Calculated properties

formula; case; functional; remark; oxygen-17 quadrupolar coupling C_Q [MHz]
amorphous InGaZnO4; "O atom (bonded to 2 In and 2 Zn; 3.49 Å from the defect) at interstitial H (charge -1; as a hydroxyl; nearest metals Zn at 2.4 Å, Ga at 2.6 Å, In at 2.6 Å, In at 2.9 Å and Zn at 3.2 Å)"; LAK on r2SCAN geometries; "such values missed their lab check; a learned potential made the glass; it may ionize in a larger cell; metals trap two of the electrons, and in HSE06 such forms are almost never as stable as charge +1; includes a lasting rearrangement of the glass"; 0.79